| formula | symmetry | theory | remark | formation energy referenced to the Imm2 phases of Pb$_3$Sn$_2$Se$_2$Te$_3$ and Pb$_3$Sn$_2$S$_2$Te$_3$ [meV per atom] |
|---|---|---|---|---|
| Pb3Sn2SeSTe3 | C2 | LDA | doubtful: the cell and its end members may not have kept one structure | 0.483 |
| Pb6Sn4SeS3Te6 | C2 | LDA | doubtful: the cell and its end members may not have kept one structure | 0.645 |